Computed values

harmonic transition-state theory on optB88-vdW//rev-vdW-DF2 gives the reaction AlH3(N(CH3)3)* → AlH2(N(CH3)3)* + H* on Mo(110) precovered with 2.3 (Cp) per nm² (surface cell area 1.75 nm²) (remark: the same calculation in rev-vdW-DF2 missed its lab check on clean surfaces' barriers; it may split as it lands; may be too fast, as any rise to the separated fragments isn't counted) a log10(k_1/s⁻¹), forward step, T = 200 °C of 12.0, a log10(k_1/s⁻¹), forward step, T = 300 °C of 12.3 and a log10(k_1/s⁻¹), forward step, T = 400 °C of 12.4.
harmonic transition-state theory on RPBE//rev-vdW-DF2 predicts that the reaction SiH3CH3* → CH3* + SiH3* on Si-terminated PtSi(011) (axes b < a < c) precovered with 3.8 CH3 per nm² (surface cell area 1.58 nm²) (remark: the reactant is unbound in this method, so this means little) has a log10(k_1/s⁻¹), forward step, T = 200 °C of -5.7, a log10(k_1/s⁻¹), forward step, T = 300 °C of -2.8 and a log10(k_1/s⁻¹), forward step, T = 400 °C of -0.7.
harmonic transition-state theory on RPBE//rev-vdW-DF2 gives the elementary step CH3CH2OH(ad) → CH3CHOH(ad) + H(ad) on acac-modified Ru(0001) (ligand density 2.5 nm⁻²) (1.59 nm² cell, acac: acetylacetonate) (remark: the reactant is unbound in this method, so this means little) a log10(k_1/s⁻¹), forward step, T = 200 °C of 5.3, a log10(k_1/s⁻¹), forward step, T = 300 °C of 6.7 and a log10(k_1/s⁻¹), forward step, T = 400 °C of 7.6.
harmonic transition-state theory on optB88-vdW//rev-vdW-DF2 gives the reaction cyclo[CH2CH2CH2CH2CH]* → cyclo[CH2CH2CH2CHCH]* + H* on Al-terminated NiAl(100) (remark: the same calculation in rev-vdW-DF2 missed its lab check on barriers) a log10(k_1/s⁻¹), forward step, T = 200 °C of 4.5, a log10(k_1/s⁻¹), forward step, T = 300 °C of 6.0, a log10(k_1/s⁻¹), forward step, T = 400 °C of 7.1 and a log10 of the backward rate constant in site⁻¹ s⁻¹ at 300 °C and unit coverages of 0.7.
harmonic transition-state theory on rev-vdW-DF2 predicts that the reaction AlH3(N(CH3)3)* → AlH3* + N(CH3)3* on Al-terminated θ-CuAl2(001) precovered with 1.1 iPr-amd per nm² (1.83 nm² cell, iPr-amd: N,N'-diisopropylacetamidinate) (remark: this method missed its lab check on clean surfaces' barriers; may be too fast, as any rise to the separated fragments isn't counted) has a log10(k_1/s⁻¹), forward step, T = 200 °C of 6.3, a log10(k_1/s⁻¹), forward step, T = 300 °C of 7.6, a log10(k_1/s⁻¹), forward step, T = 400 °C of 8.5 and a common logarithm of the reaction probability per surface collision from the gas phase at 300 °C, layer blocking not included of 0.0.
harmonic transition-state theory on optB88-vdW//rev-vdW-DF2 predicts that the bond scission of adsorbed CHCHCCHCH that gives CHCHCCHC* and H* on rhodium (100) (remark: the same calculation in rev-vdW-DF2 missed its lab check on barriers) has a log10(k_1/s⁻¹), forward step, T = 200 °C of 3.0, a log10(k_1/s⁻¹), forward step, T = 300 °C of 4.8, a log10(k_1/s⁻¹), forward step, T = 400 °C of 6.1 and a log10 of the backward rate constant in site⁻¹ s⁻¹ at 300 °C and unit coverages of 7.4.
harmonic transition-state theory on optB88-vdW//rev-vdW-DF2 predicts that Ir(acac)(CO)2* → Ir(CO)2* + acac* on Ir(111)/NH (5.6 NH per nm²) (1.61 nm² cell, acac: acetylacetonate) (remark: the same calculation in rev-vdW-DF2 missed its lab check on clean surfaces' barriers; the layer has a lower arrangement that the search missed; the barrier may be far too high, as the path may not begin at the reactant's lowest pose; the layer rearranges into a higher form than its reference, and a lower one may exist; the search may have missed a lower arrangement of the layer; DFT didn't follow the whole path; may be too fast, as any rise to the separated fragments isn't counted) has a log10(k_1/s⁻¹), forward step, T = 200 °C of -6.8, a log10(k_1/s⁻¹), forward step, T = 300 °C of -3.2, a log10(k_1/s⁻¹), forward step, T = 400 °C of -0.7 and a common logarithm of the reaction probability per surface collision from the gas phase at 300 °C, layer blocking not included of -1.5.
harmonic transition-state theory on rev-vdW-DF2 predicts that the surface reaction Si2Cl6(ads) → SiCl2SiCl3(ads) + Cl(ads) on Ni/Si-terminated NiSi(111) initially covered with CO at 6.9 per nm² (surface cell area 1.16 nm²) (remark: this method missed its lab check on clean surfaces' barriers; the surface itself rearranges; the barrier may be too low, as DFT didn't follow the whole path; may be too fast, as any rise to the separated fragments isn't counted) has a log10(k_1/s⁻¹), forward step, T = 200 °C of -3.8, a log10(k_1/s⁻¹), forward step, T = 300 °C of -0.8, a log10(k_1/s⁻¹), forward step, T = 400 °C of 1.2 and a common logarithm of the reaction probability per surface collision from the gas phase at 300 °C, layer blocking not included of -13.3.
harmonic transition-state theory on r2SCAN+rVV10//rev-vdW-DF2 predicts that the reaction AlF2I* → AlFI* + F* on Al-terminated D023-ZrAl3(110) (remark: the same calculation in rev-vdW-DF2 missed its lab check on barriers) has a log10(k_1/s⁻¹), forward step, T = 200 °C of 6.8, a log10(k_1/s⁻¹), forward step, T = 300 °C of 7.9, a log10(k_1/s⁻¹), forward step, T = 400 °C of 8.7, a log10 of the backward rate constant in site⁻¹ s⁻¹ at 300 °C and unit coverages of 10.2 and a reactive sticking coefficient at 300 °C (log10) of 0.0.
harmonic transition-state theory on r2SCAN+rVV10//rev-vdW-DF2 predicts that the reaction Ru(Me-amd)2(CO)2* → Ru(Me-amd)(CO)2* + Me-amd* on Al-terminated RuAl(100) precovered with 22.3 Ru per nm² (1.61 nm² cell, Me-amd: N,N'-dimethylacetamidinate) (remark: the same calculation in rev-vdW-DF2 missed its lab check on clean surfaces' barriers; may include the slab's own magnetism; an adsorbed state may be short-lived; the surface itself rearranges; the layer rearranges into a higher form than its reference, and a lower one may exist; the search may have missed a lower arrangement of the layer; no saddle, as the path falls straight to the products; may be too fast, as any rise to the separated fragments isn't counted) has a log10(k_1/s⁻¹), forward step, T = 200 °C of 11.5, a log10(k_1/s⁻¹), forward step, T = 300 °C of 11.8 and a log10(k_1/s⁻¹), forward step, T = 400 °C of 12.1.
harmonic transition-state theory on r2SCAN+rVV10//rev-vdW-DF2 predicts that the reaction SiH3CH3* → CH3* + SiH3* on Si-terminated C54-TiSi2(111) precovered with 5.9 I per nm² (surface cell area 1.36 nm²) (remark: the same calculation in rev-vdW-DF2 missed its lab check on clean surfaces' barriers; the layer has a lower arrangement that the search missed; DFT didn't follow the whole path) has a log10(k_1/s⁻¹), forward step, T = 200 °C of -7.1, a log10(k_1/s⁻¹), forward step, T = 300 °C of -4.1, a log10(k_1/s⁻¹), forward step, T = 400 °C of -2.1 and a common logarithm of the reaction probability per surface collision from the gas phase at 300 °C, layer blocking not included of -16.8.
harmonic transition-state theory on RPBE//rev-vdW-DF2 gives the surface reaction CH3N* → CH3* + N* over η2-CuAl(001) (Al/Cu termination, b < c < a setting) a log10(k_1/s⁻¹), forward step, T = 200 °C of -6.1, a log10(k_1/s⁻¹), forward step, T = 300 °C of -2.5, a log10(k_1/s⁻¹), forward step, T = 400 °C of 0.0 and a log10 of the backward rate constant in site⁻¹ s⁻¹ at 300 °C and unit coverages of -5.2.
harmonic transition-state theory on optB88-vdW//rev-vdW-DF2 predicts that H transfer to the surface (SiH4* → SiH3* + H*) on the Si-terminated (112) slab of tetragonal MoSi2 with a preadsorbed F layer of 16.9 atoms nm⁻² (surface cell area 1.24 nm²) (remark: the same calculation in rev-vdW-DF2 missed its lab check on clean surfaces' barriers; the surface itself rearranges; the layer has a lower arrangement that the search missed; the layer rearranges into a higher form than its reference, and a lower one may exist; may include a further rebuilding of the surface) has a log10(k_1/s⁻¹), forward step, T = 200 °C of -7.3, a log10(k_1/s⁻¹), forward step, T = 300 °C of -4.2 and a log10(k_1/s⁻¹), forward step, T = 400 °C of -2.0.
harmonic transition-state theory on r2SCAN+rVV10//rev-vdW-DF2 predicts that the reaction SiH4* + F* → SiH3* + HF* on Ru/Si-terminated CsCl-type RuSi(110) precovered with 12.3 F per nm² (surface cell area 0.97 nm²) (remark: the same calculation in rev-vdW-DF2 missed its lab check on clean surfaces' barriers; the surface itself rearranges; the layer rearranges into a lower form than its reference; an adsorbed state may be short-lived; only a state on top of the layer, and a chemisorbed one may have been missed; it may split as it lands; the layer has a lower arrangement that the search missed; may include a further rebuilding of the surface) has a log10 of the site-normalized forward rate constant in s⁻¹ at unit coverages, 200 °C of -0.3, a log10 of the site-normalized forward rate constant in s⁻¹ at unit coverages, 300 °C of 1.6 and a log10 of the site-normalized forward rate constant in s⁻¹ at unit coverages, 400 °C of 3.0.
harmonic transition-state theory on optB88-vdW//rev-vdW-DF2 gives SiHCl3* dissociation into SiCl3* and H* on Si-terminated NbSi2(10-12) with 5.2 preadsorbed I atoms per nm² (surface cell area 1.53 nm²) (remark: the same calculation in rev-vdW-DF2 missed its lab check on clean surfaces' barriers; the surface itself rearranges; may be too fast, as any rise to the separated fragments isn't counted) a log10(k_1/s⁻¹), forward step, T = 200 °C of 2.5, a log10(k_1/s⁻¹), forward step, T = 300 °C of 4.1 and a log10(k_1/s⁻¹), forward step, T = 400 °C of 5.3.
harmonic transition-state theory on r2SCAN+rVV10//rev-vdW-DF2 gives the surface reaction IrCl(CO)3(ads) → Ir(CO)3(ads) + Cl(ads) on Al/Ir-terminated IrAl(110) with 15.6 Ir adatoms per nm² (surface cell area 1.02 nm²) (remark: the same calculation in rev-vdW-DF2 missed its lab check on clean surfaces' barriers; it may split as it lands; may be too fast, as any rise to the separated fragments isn't counted) a log10(k_1/s⁻¹), forward step, T = 200 °C of 11.1, a log10(k_1/s⁻¹), forward step, T = 300 °C of 11.4 and a log10(k_1/s⁻¹), forward step, T = 400 °C of 11.6.